Simulation summary

DFT (LDA) run on B27 iron monoboride(001), film thickness 4.0 Å finished: work function = 4.9 eV; vs measured: FeB (Pnma): work function 3.6 eV
PET-OMat-S (machine-learned potential) run on Ge2Si (space group P3m1, trigonal), neutral Ge vacancy (site 7 of 8), in the silicon-rich limit, using a cell of 36 atoms finished: defect formation energy = 3.3 eV